tetragonal scheelite VBiO4, Ni_{Bi}, 1 in every 4 substituted | RS-DDH (remark: doubtful: the moment doesn't fit the electron count, so bands are partly filled on this k-mesh) | calculated largest Eg near the Fermi energy: 2.732 eV | calculated HOMO-LUMO gap: 0.000 eV | total magnetization of the cell: 2.25 μB | maximum atom-resolved spin moment: 1.718 μB
GaIn3Cu4O8 (No. 10), N_{O} (site 3 of 4), 1 in every 16 substituted | GGA-PBEsol | total magnetization of the cell: 1 μB | maximum atom-resolved spin moment: 0.161 μB
Pt3SnZrSe10 (No. 156), Br_{Se} (site 7 of 10), 1 in every 30 substituted | HSE06+D3(BJ) | DOS near EF (about ±0.4 eV): 0.182 states/eV per atom
Fe2CrCSn (No. 123), Mn_{Cr}, dopant: Mn, 16.7% | PBEsol+DMFT | largest persistent d-electron local moment in the paramagnet: 1.241 μB | maximum short-time (τ = 0) d-shell moment: 2.252 μB
TaHf2S5Te (No. 8), two-dimensional (2D) nanosheet, 2 layers thick | r2SCAN+D3(BJ) | mean distance to the closest neighbouring atom: 2.534 Å | vertical distance between the top and bottom atoms: 9.631 Å | average spacing between adjacent layers: 6.198 Å
RhMoNb14 (No. 123), neutral V_{Nb} (site 2 of 5), 32-atom cell, chemical potentials of the pure elements | mBEEF (remark: doubtful: it includes the strain energy of another functional's geometry) | formation enthalpy: 2.59 eV
Mg2VO4 (Fd-3m), Pt substituting for Mg, 1 in 8 | GGA-PBEsol | DOS near EF (about ±0.4 eV): 0.367 states/eV per atom | spin polarization near the Fermi level: 69.69 %
Al2WTi3 (No. 123), Mo_{W}, 1 in every 4 substituted | optB88-vdW (remark: doubtful: it includes the strain energy of another functional's geometry) | ΔE_sub: -0.22 eV
CaYS2 (P4/mmm), (110) surface, 11.0 Å film | DFT-LDA (remark: doubtful: it includes the strain energy of another functional's geometry) | surface energy γ: 0.72 J m⁻²
Mo2WTi3B4 (No. 38), neutral V_{B} (site 1 of 3), 30-atom cell, chemical potentials of the pure elements | PET-OMat-S (machine-learned potential) | formation enthalpy: 2.60 eV
Ti2Pt3Zn (C2/m), (100) surface, 4.1 Å film | SOGGA | net magnetization: 0.01 μB per atom
Heusler GaMnCo2 (No. 225), Bi_{Co}, 1 in every 16 substituted | r²SCAN | DOS near EF (about ±0.4 eV): 0.630 states/eV per atom | spin polarization near the Fermi level: -1.19 % | total magnetization of the cell: 40.21 μB | maximum atom-resolved spin moment: 3.238 μB
(100) RhIrLaAs2 surface (No. 129), thickness t = 6.5 Å | HSE (remark: doubtful: it includes the strain energy of another functional's geometry) | surface energy γ: 1.17 J m⁻²
Al4Pt5Cu3Ru2 (No. 38) | MACE-MPA-0 (machine-learned potential) | E_f: -0.27 eV per atom
(101) CuIrMg4 surface (No. 123), thickness t = 9.1 Å | HSE03 | calculated bandgap: 0.00 eV
Cd6STe5 (No. 156), As_{Te} (site 1 of 5), 1 in every 15 substituted | r²SCAN | lattice constant a: 4.521 Å | unit-cell edge length c: 22.42 Å | average nearest-neighbor distance at the 4-coordinate dopant site: 2.592 Å | lattice volume change on a per-atom basis: -1.357 %
MnRaTeO6 (No. 149) | sX-LDA | calculated largest Eg near the Fermi energy: 2.626 eV | calculated HOMO-LUMO gap: 2.626 eV | maximum atom-resolved spin moment: 3.674 μB
(100) GaZn2PN4 surface (No. 82), thickness t = 11.1 Å | vdW-DF2 | calculated bandgap: 0.71 eV
6H-SiC, Fe_{Si} (site 3 of 3), 1 in every 24 substituted | HSE | ΔE_sub: 4.31 eV
CrW2Se4Te2 (No. 156), neutral Te_{W} (site 2 of 2), supercell of 36 atoms | mBEEF (remark: doubtful: the moment doesn't fit the electron count, so bands are partly filled on this k-mesh) | total magnetization of the cell: 11.54 μB | maximum atom-resolved spin moment: 3.125 μB
Sn3Si2C (No. 8) | GGA-PBEsol | DOS near EF (about ±0.4 eV): 0.398 states/eV per atom
Al4NAs3 (No. 5) | GGA-PBEsol | lattice constant a: 7.620 Å | cell length b: 10.64 Å | unit-cell edge length c: 3.764 Å
VOF2 (No. 14), N_{O}, 1 in every 8 substituted | HSE (remark: doubtful) | calculated largest Eg near the Fermi energy: 3.146 eV
Al3AgTi2 (No. 12) | r2SCAN-L | DOS near EF (about ±0.4 eV): 0.519 states/eV per atom
TiFeP (P-62m), (10-10) surface, 10.2 Å film | r²SCAN (remark: doubtful) | DOS near EF (about ±0.2 eV): 0.585 states/eV per atom | spin polarization near the Fermi level: -14.23 % | maximum atom-resolved spin moment: 2.700 μB
Cr2FeSe4 (No. 12) | MACE-MPA-0 (machine-learned potential) | volume per atom: 19.2 Å³/atom
NiLaSrO4 (No. 107) | PBEsol+DMFT | largest persistent d-electron local moment in the paramagnet: 0.601 μB | maximum short-time (τ = 0) d-shell moment: 1.366 μB
AlZnCuPd, (110) surface slab, ca. 11 Å thick, outermost aluminum exchanged for tin | optB86b-vdW | workfunction: 4.62 eV
TaHfGe (No. 129) | HSE | calculated bandgap: 0.00 eV
(110) AgHS surface (No. 40), thickness t = 8.6 Å | r²SCAN | ionization potential: 5.60 eV
CuNi2Fe3 (No. 5) | GGA-PBEsol | calculated bandgap: 0.00 eV
ScYSe2 (No. 164), neutral Sc_{Y}, supercell of 36 atoms | r²SCAN | DOS near EF (about ±0.4 eV): 0.616 states/eV per atom